Task: estimate the r2SCAN result for Pd2Si in P-62m.
Answer: W_ad on GaN(10−10) (r2SCAN) 1.51 J m⁻², γ_int with GaN(10−10) (r²SCAN) 1.89 J m⁻² and W_ad/W_coh on GaN(10−10) (r2SCAN) 0.49

Task: estimate the r2SCAN result for Er2Ga2Mg in P4/mbm (partner: GaN(10-10), face: (2 1 1)).
Answer: W_ad on GaN(10−10) (r2SCAN) 2.38 J m⁻²